DFT results

## Sr6Te3Se2S (C2/m)
r2SCAN+rVV10 shifted to the HSE06 gap results
calculated optical absorption onset relative to E_g: 0.66 eV
threshold energy for direct absorption of 10 per micrometer: 3.44 eV
direct-transition absorption coefficient α(589 nm): 0.00 per μm
theoretical maximum power conversion efficiency of a 0.5 μm thick solar cell from direct absorption: 2.5 %

## NiOsF₆ (R3̄)
r2SCAN+U results
splitting between the top valence band and the next same-spin band: 0.50 eV

## Mn2Pd5Sn (Pbam)
r²SCAN results
max. atomic-sphere spin moment m_s: 4.24 Bohr magnetons
energy by which the best altermagnetic configuration is favored over the best non-altermagnetic one: -5.9 meV per magnetic atom

## Pb2(BO3)F (P63/m)
r2SCAN shifted to the HSE06 gap results
n_⊥c (λ = 589 nm): 2.00
refractive index along the c axis at 589 nm: 2.11